| formula | case | theory | remark | ΔE_ads of the co-adsorbed reactant pair (negative if favorable) [eV] |
|---|---|---|---|---|
| hydroxylated (101) face of α-cristobalite (SiO₂) bearing 4.9 Q³ silanols per nm² | etch step (*NH)SiF2(CH3) + HF(g) + NH3(g) → *NH2 + NH3(g) + SiF3(CH3)(g) (HF breaking the last Si-N back bond, with NH3 as the proton's relay), simulation box with 1.63 nm² in-plane area | RPBE//r2SCAN+rVV10 | not checked against measurements; a proton is already shared or passed in the adsorbed state | -0.93 |